Computed values

Within HSE, monoclinic AuBiO2 (space group P21/m) is found to have a formation energy of -0.7 eV per atom.
A Cl_Se center (site 1 of 2) in monoclinic Li2BaSiSSe3 (space group Cm) (1 in 12) was studied in HSE, where its lattice parameter a equals 8.379 angstrom, its lattice parameter b equals 9.704 angstrom, its unit cell dimension c equals 6.263 angstrom, its mean dopant–nearest-neighbour distance equals 2.572 angstrom and its per-atom volume change ΔV/V_0 equals 0.845 %.
Within r²SCAN, Ba2SrIn2P4 (space group C2/m) is found to have a hole effective mass (harmonic mean over directions) of 0.734 mₑ.
Within HISS, a neutral W-on-Se antisite (next to 2 Ta and 1 W) in TaWSe4 (space group Pmma) (24-atom cell) is found to have a density of states within about 0.4 eV of the Fermi energy of 0.199 states/eV per atom.
Mg3Se2S (space group Pm) was studied in r²SCAN, where its alloy formation enthalpy from the R3m parent compounds MgSe and MgS equals 6.252 meV/atom.
Within r²SCAN, a thin (001)-oriented layer of Zr4NbC4 (about 9 Å thick (on the ordered crystal's own axes), with B for the outermost C) is found to have a density of states within about 0.2 eV of the Fermi energy of 0.454 states/eV per atom.
tetragonal Y2RuF2 (space group I4/mmm) was studied in PET-MAD-S 1.6 (machine-learned potential), where its average volume per atom equals 16 Å3/atom.
A neutral Ti_Nb center (8-fold site) in orthorhombic Ti4Nb3Pd (space group Pmmm) (32-atom cell) was studied in GGA-PBEsol, where its density of states within about 0.4 eV of the Fermi energy equals 1.382 states/eV per atom.
Within r2SCAN+rVV10, a C_N center in tetragonal GaAlNP (space group P-4m2) (1 in 8) is found to have a density of states within about 0.4 eV of the Fermi energy of 0.178 states/eV per atom.
tetragonal MnAgIn2Se4 (space group I-42m) was studied in HSE, where its maximum site-projected spin moment equals 4.448 Bohr magnetons.
a (001)-oriented tetragonal CrAl surface (space group P4/nmm) (11.6 Å film) was studied in HSEsol, where its WF equals 3.3 eV.
Within HISS, a thin (11-20)-oriented layer of InAl2NAs2 (about 8 Å thick (on the ordered crystal's own axes), with P for the outermost As) is found to have a conduction band minimum below the vacuum level of 4.1 eV.